Computed values

According to DFT (PBEsol), Sn3Ge2C in I-4m2 has an E_f of 0.47 eV per atom. According to DFT (PBEsol), Ba2O5I in C2 has an E_f of -1.75 eV per atom. At the PET-MAD-S 1.6 (machine-learned potential) level, Hg4CdSe2Te3 in I-4m2 shows an E_f of -0.30 eV per atom. According to MACE-MPA-0 (machine-learned potential), Zn2CdS3 in R3m has an E_f of -0.73 eV per atom. At the r2SCAN+rVV10 level, Co7In in Fm-3m shows an E_f of 0.16 eV per atom. According to DFT-LDA, Na2InGaH4 in Amm2 has an E_f of -0.15 eV per atom. According to DFT (PBEsol), NbBiBa2O6 in R-3 has an E_f of -2.55 eV per atom. According to PET-OMat-S (machine-learned potential), B3As2Sb in P3m1 has an E_f of 0.19 eV per atom. According to MS2, C15 Bi2Cs (remark: doubtful: it includes the strain energy of another functional's geometry) has an E_f of -0.30 eV per atom. According to r2SCAN meta-GGA, Hf4RhAg in P4/mmm has an E_f of -0.37 eV per atom. At the DFT (PBEsol) level, AgPdTi4 in Cmmm shows an E_f of -0.26 eV per atom. According to SG4, NbTa2CN2 in Cm has an E_f of -0.97 eV per atom. According to rev-vdW-DF2, MoNbSi4 in C2/m (remark: doubtful: it includes the strain energy of another functional's geometry) has an E_f of -0.45 eV per atom. According to r2SCAN+D3(BJ), TlMgRbF4 in I4mm has an E_f of -3.08 eV per atom. At the MACE-MPA-0 (machine-learned potential) level, RhMo2C in P63/mmc shows an E_f of -0.10 eV per atom. According to MS-PBEl, ZnMg2O3 in Immm has an E_f of -1.80 eV per atom. At the DFT (PBEsol) level, Pb2Ge2PAs3 in C2 shows an E_f of 0.11 eV per atom. According to DFT (PBEsol), GaSnIO6 in P312 has an E_f of -1.03 eV per atom. At the HSE06 hybrid DFT level, ZnCa4 in I4/mmm shows an E_f of -0.07 eV per atom. At the rVV10 level, Sc2B in P-3m1 shows an E_f of 0.03 eV per atom. At the RPA@r2SCAN level, YNb2Ni2 in I4/mmm shows an E_f of -0.04 eV per atom. At the DFT (PBEsol) level, CdCaCs2P2 in P-4m2 shows an E_f of -0.64 eV per atom. At the HSE06 hybrid DFT level, Ag2ZnPbTe4 in I-4 shows an E_f of -0.27 eV per atom. According to DFT (PBEsol), MgPbSe2 in Pmn21 has an E_f of -0.76 eV per atom.